Simulation summary

HSE06-D3(BJ)//r2SCAN+rVV10 with a ωB97M-V cluster correction run on (10-10) face of α-quartz SiO₂ carrying 7.6 vicinal silanol groups per nm², etch step (*O)3SiF + HF(g) + HF(g) → (*O)2SiF2 + *OH + HF(g) (HF breaking the Si-O back bond, with a second HF as the proton's relay), 1.31 nm² cell (remark: not checked against measurements; the reference surface relaxed to a lower form) finished: energy of co-adsorption of both molecules prior to reaction (exothermic negative) = -1.23 eV, relative energy of the separated products (separated reactants = 0) = 0.15 eV, ΔE_rxn from isolated reactants to adsorbed products (before desorption) = -0.10 eV